DFT results

Formula, System, Functional, Remark, Result
aqueous-phase conversion of [CoCl5(H2O)]²⁻ to [CoCl6]³⁻ by uptake of Cl⁻ and loss of H2O, -, r2SCAN-D4/SMD//B3LYP-D4 with no outer waters, "the same calculation in ωB97M-V/SMD missed its lab check; the method's mean absolute error on like measurements is 8.8 log units; a closed shell was kept, though an open one is lower; a species may have a lower form", binding constant expressed as log10 K at 25 °C -6.3
reaction [Ru(H2O)6]³⁺ + C4H5NO4²⁻ ⇌ [Ru(C4H5NO4)(H2O)3]⁺ + 3 H2O in aqueous solution, "ligand, in any protonation state: L-aspartate", r2SCAN-D4/SMD//B3LYP-D4 with no outer waters, the same calculation in ωB97M-V/SMD missed its lab check; the method's mean absolute error on like measurements is 8.8 log units, binding constant expressed as log10 K at 25 °C 45.1
solution-phase equilibrium H3SiO4⁻ + [Mg(H2O)6]²⁺ ⇌ [Mg(H3SiO4)(H2O)5]⁺ + H2O (solvent: water), "ligand, in any protonation state: silicate", LC-ωPBE-D3(BJ)/SMD//B3LYP-D4 with no outer waters, the same calculation in ωB97M-V/SMD missed its lab check; the method's mean absolute error on like measurements is 8.8 log units, binding constant expressed as log10 K at 25 °C 8.0
the aqueous equilibrium [NiCl3(H2O)3]⁻ + Cl⁻ ⇌ [NiCl4(H2O)2]²⁻ + H2O, -, ωB97M-V/SMD//B3LYP-D4 with 12 explicit outer waters, this method missed its lab check; the method's mean absolute error on like measurements is 1.8 log units; a species may have a lower form, binding constant expressed as log10 K at 25 °C -2.3; standard molar Gibbs energy of reaction at 25 °C 13.3 kJ/mol
solution-phase equilibrium C2H3O2⁻ + [Ru(C2H3O2)(H2O)5]²⁺ ⇌ [Ru(C2H3O2)2(H2O)4]⁺ + H2O (solvent: water), "ligand, in any protonation state: acetate", PBE0-D3(BJ)/SMD//B3LYP-D4 with no outer waters, the same calculation in ωB97M-V/SMD missed its lab check; the method's mean absolute error on like measurements is 8.8 log units, binding constant expressed as log10 K at 25 °C 13.0
the aqueous equilibrium [Cu(H2O)6]²⁺ + CH2N5⁻ ⇌ [Cu(CH2N5)(H2O)5]⁺ + H2O, "ligand, in any protonation state: 5-aminotetrazolate", r2SCAN-D4/SMD//B3LYP-D4 with 12 explicit outer waters, the same calculation in ωB97M-V/SMD missed its lab check; the method's mean absolute error on like measurements is 1.9 log units; a structure keeps a stray imaginary mode, binding constant expressed as log10 K at 25 °C 6.0
ligand exchange in water ([Au(H2O)2]⁺ + C6H4N3⁻ ⇄ [Au(C6H4N3)(H2O)] + H2O), "ligand, in any protonation state: benzotriazole", PBE0-D3(BJ)/SMD//B3LYP-D4 with no outer waters, the same calculation in ωB97M-V/SMD missed its lab check; the method's mean absolute error on like measurements is 8.8 log units, binding constant expressed as log10 K at 25 °C 20.2
the aqueous equilibrium [ZrF3(H2O)5]⁺ + F⁻ ⇌ [ZrF4(H2O)4] + H2O, -, ωB97M-V/C-PCM//B3LYP-D4 with no outer waters, the same calculation in ωB97M-V/SMD missed its lab check, binding constant expressed as log10 K at 25 °C 26.5
the aqueous equilibrium [Ni(H2O)6]²⁺ + C3H5O3⁻ ⇌ [Ni(C3H5O3)(H2O)4]⁺ + 2 H2O, "ligand, in any protonation state: L-lactate", r2SCAN-D4/SMD//B3LYP-D4 with no outer waters, the same calculation in ωB97M-V/SMD missed its lab check; the method's mean absolute error on like measurements is 8.8 log units, binding constant expressed as log10 K at 25 °C 7.1
[Cu(H2O)4]⁺(aq) + C6H15NO3(aq) ⇌ [Cu(C6H15NO3)(H2O)]⁺(aq) + 3 H2O, "ligand, in any protonation state: triethanolamine", r2SCAN-D4/SMD//B3LYP-D4 with 12 explicit outer waters, the same calculation in ωB97M-V/SMD missed its lab check; the method's mean absolute error on like measurements is 1.9 log units, binding constant expressed as log10 K at 25 °C 7.1
reaction [TaF5(H2O)2] + F⁻ ⇌ [TaF6]⁻ + 2 H2O in aqueous solution, -, LC-ωPBE-D3(BJ)/SMD//B3LYP-D4 with no outer waters, the same calculation in ωB97M-V/SMD missed its lab check; the method's mean absolute error on like measurements is 8.8 log units, binding constant expressed as log10 K at 25 °C 30.7
[MoF5(H2O)] + F⁻ = [MoF6]⁻ + H2O in water, -, r2SCAN-D4/SMD//B3LYP-D4 with 12 explicit outer waters, the same calculation in ωB97M-V/SMD missed its lab check; the method's mean absolute error on like measurements is 1.9 log units, binding constant expressed as log10 K at 25 °C -0.4
aqueous complexation reaction [VO(H2O)5]2+ + NH3 = [VO(NH3)(H2O)4]2+ + H2O, -, PBE0-D3(BJ)/SMD//B3LYP-D4 with no outer waters, the same calculation in ωB97M-V/SMD missed its lab check; the method's mean absolute error on like measurements is 8.8 log units, binding constant expressed as log10 K at 25 °C 7.3
solution-phase equilibrium C3H3N2⁻ + [Cd(H2O)7]²⁺ ⇌ [Cd(C3H4N2)(OH)(H2O)4]⁺ + 2 H2O (solvent: water), "ligand, in any protonation state: imidazole", r2SCAN-D4/SMD//B3LYP-D4 with no outer waters, the same calculation in ωB97M-V/SMD missed its lab check; the method's mean absolute error on like measurements is 8.8 log units, binding constant expressed as log10 K at 25 °C 11.8
aqueous ligand substitution [GeCl5(H2O)]⁻ + Cl⁻ → [GeCl6]²⁻ + H2O, -, ωB97M-V/SMD//B3LYP-D4 with 12 explicit outer waters plus a DLPNO-CCSD(T) correction found without them, the same calculation in ωB97M-V/SMD missed its lab check; the method's mean absolute error on like measurements is 2.3 log units, binding constant expressed as log10 K at 25 °C -5.2
aqueous ligand substitution [ZrF5(H2O)]⁻ + F⁻ → [ZrF6]²⁻ + H2O, -, ωB97M-V/C-PCM//B3LYP-D4 with no outer waters, the same calculation in ωB97M-V/SMD missed its lab check, binding constant expressed as log10 K at 25 °C 17.0